Simulation summary

CsInHf2O6 in P4/mmm
functional: MACE-MPA-0 (machine-learned potential)
energy of formation: -2.6 eV/atom

La$_2$NiTi$_3$O$_{10}$ in I$\bar{4}$m2, #119, (110) in-plane biaxial strain of +1.5%
functional: SevenNet-0 (machine-learned potential)
energy relative to the unstrained cell: 3.591 meV/atom
mean in-plane stress, positive in tension: 3.072 GPa

trirutile magnesium antimonate
functional: PBEsol
remark: without LO-TO splitting
top optical phonon: 775 cm-1

zinc-blende indium arsenide in F$\bar{4}$3m, #216, [111] axis strained by +1.5%, remaining dimensions unchanged
functional: PBE
mean distance to the nearest neighbour: 2.690 Å
shortest distance from As to its first shell of neighbours: 2.690 Å
longest distance from As to its first shell of neighbours: 2.704 Å

SnSiGe in Cm, #8, ε$_{biax}$ = +1.6% in the (100) plane, all other strains zero
functional: r2SCAN
calculated smallest direct gap: 0.316 eV

Sr$_2$ZrSnO$_6$ in I4/m, #87, ε$_{biax}$ = -2.4% in the (100) plane, all other strains zero
functional: rigid-ion Morse (force field)
energy relative to the unstrained cell: 20.80 meV/atom
mean in-plane stress, positive in tension: -10.77 GPa

ordered In$_{0.5}$Al$_{0.5}$N in P3m1, #156, fixed GaAlN$_2$ cell
functional: PBE
calculated band gap: 0.7 eV
lab value: In0.5Al0.5N (alloy, wurtzite, P63mc): optical gap = 2.56 eV (film, sputtered on sapphire, degenerate n-type 10^20-10^21 cm-3, Burstein-Moss shifted)

ordered Ge$_{0.25}$Si$_{0.75}$ in Fmm2, #42, (100) in-plane biaxial strain of -1%
functional: Tersoff (force field)
volume: 22 Å³/atom